Calculated properties

Compound & Space group & System & Functional & E_surf [J m⁻²] \\
\hline
Mo3Ir & Pm-3n & (321) surface & r2SCAN & 3.0 \\
(101̄1)-oriented ordered Sn₀.₂₅Ge₀.₇₅Te surface & R3m, rhombohedral & - & r2SCAN & 0.2 \\
(3 3 1)-oriented Ru₈PdZn₇Sb₈ surface & Fm3̄m, cubic & - & r2SCAN+rVV10 & 1.7 \\
(1 1 1)-oriented Ta₃WSi₂ surface & Fmm2, orthorhombic & - & r2SCAN & 2.6 \\